non-crystalline SiO$_2$ with 4.1 surface OH groups per square nanometer, HfCl4 adsorbed on a full inhibitor layer of pivalic acid (bound by tBuCOOH + OH* → C5H9O2* + H2O; 2.8 per nm²), less one molecule per cell,, slab cell with a surface area of 1.45 nm² by transition-state theory on ωB97M-V//r2SCAN+rVV10 (remark: not checked against measurements; one patch of a glass that a learned potential made; the slab has a lower form; with estimated vibrations) -> Arrhenius E$_a$ for molecular desorption at 250 °C 1.29 eV, common logarithm of k$_{des}$ in s⁻¹ for the molecularly adsorbed species leaving intact at 150 °C 2.2, common logarithm of k$_{des}$ in s⁻¹ for the molecularly adsorbed species leaving intact at 250 °C 5.1, common logarithm of k$_{des}$ in s⁻¹ for the molecularly adsorbed species leaving intact at 350 °C 7.1